First-principles data

triclinic Pt3Co3MoCr2Ta3 (P-1, triclinic); PBEsol+DMFT; largest persistent d-electron local moment in the paramagnet: 1.181 μ_B; largest instantaneous d-shell magnetic moment: 2.318 μ_B; mass enhancement m*/m: 1.819
orthorhombic Zr3Nb (Pmm2, orthorhombic), on the lattice of HfZr3; PBEsol+DMFT; largest persistent d-electron local moment in the paramagnet: 0.253 μ_B; largest instantaneous d-shell magnetic moment: 1.813 μ_B; mass enhancement m*/m: 1.062
cubic TiZrCl6 (Fm-3m, cubic); PBEsol+DMFT (remark: not the ground state); largest persistent d-electron local moment in the paramagnet: 1.906 μ_B; largest instantaneous d-shell magnetic moment: 2.082 μ_B
rhombohedral NiCo3RhNb (R3m, rhombohedral); PBEsol+DMFT; largest persistent d-electron local moment in the paramagnet: 0.691 μ_B; largest instantaneous d-shell magnetic moment: 1.749 μ_B; mass enhancement m*/m: 1.977
orthorhombic Rh2Ir (Immm, orthorhombic); PBEsol+DMFT; largest persistent d-electron local moment in the paramagnet: 0.093 μ_B; largest instantaneous d-shell magnetic moment: 1.300 μ_B; mass enhancement m*/m: 1.119
orthorhombic In3Fe2Mn (Cmmm, orthorhombic); PBEsol+DMFT; largest persistent d-electron local moment in the paramagnet: 3.398 μ_B; largest instantaneous d-shell magnetic moment: 3.567 μ_B
Mn3PdPt2Ni6 (C2/m); PBEsol+DMFT; largest persistent d-electron local moment in the paramagnet: 3.713 μ_B; largest instantaneous d-shell magnetic moment: 3.844 μ_B
tetragonal MoTa4 (I4/m, tetragonal); PBEsol+DMFT; largest persistent d-electron local moment in the paramagnet: 0.070 μ_B; largest instantaneous d-shell magnetic moment: 1.700 μ_B; mass enhancement m*/m: 1.011
AgMnO2 (P2/c); PBEsol+DMFT; largest persistent d-electron local moment in the paramagnet: 3.179 μ_B; largest instantaneous d-shell magnetic moment: 3.369 μ_B
TiRhPt (Imm2); PBEsol+DMFT; largest persistent d-electron local moment in the paramagnet: 0.129 μ_B; largest instantaneous d-shell magnetic moment: 1.552 μ_B; mass enhancement m*/m: 1.127
HfRu4VN6 (P3m1); PBEsol+DMFT; largest persistent d-electron local moment in the paramagnet: 0.330 μ_B; largest instantaneous d-shell magnetic moment: 1.578 μ_B; mass enhancement m*/m: 1.299
orthorhombic AlRhRu (Cmcm, orthorhombic); PBEsol+DMFT; largest persistent d-electron local moment in the paramagnet: 0.212 μ_B; largest instantaneous d-shell magnetic moment: 1.515 μ_B; mass enhancement m*/m: 1.234
anti-CdI2-type Ti2O; PBEsol+DMFT; largest persistent d-electron local moment in the paramagnet: 0.055 μ_B; largest instantaneous d-shell magnetic moment: 1.575 μ_B; mass enhancement m*/m: 1.223
rhombohedral CrRbSe2 (R3m, rhombohedral); PBEsol+DMFT; largest persistent d-electron local moment in the paramagnet: 3.273 μ_B; largest instantaneous d-shell magnetic moment: 3.463 μ_B
Nb3TiC2Ge2 (P3m1); PBEsol+DMFT; largest persistent d-electron local moment in the paramagnet: 0.117 μ_B; largest instantaneous d-shell magnetic moment: 1.696 μ_B; mass enhancement m*/m: 1.085
cubic CuPdRb2F6 (Fm-3m, cubic); PBEsol+DMFT; largest persistent d-electron local moment in the paramagnet: 1.829 μ_B; largest instantaneous d-shell magnetic moment: 1.871 μ_B